Computed values

[r2SCAN+rVV10] orthorhombic Li-In-Sn compound Li3InSn2 (space group Cmcm), (111) facet: workfunction = 3.70 eV
[HSEsol] tetragonal barium yttrium rhenium nitride BaY2ReN5 (space group I4/mcm): volume per atom = 14.5 Å³/atom
[r2SCAN, static, by perturbation theory] tetragonal ZnB2Se4 (space group I-4): largest zero-frequency second-harmonic coefficient d for co-polarized fields = 26.00 pm/V, powder-averaged static SHG coefficient = 19.03 pm/V
[r2SCAN+rVV10] triclinic ordered Cs2Te1.5S1.5 (space group P1), (11-2) facet (remark: perhaps lowered by a distortion): specific surface energy = 0.30 J/m^2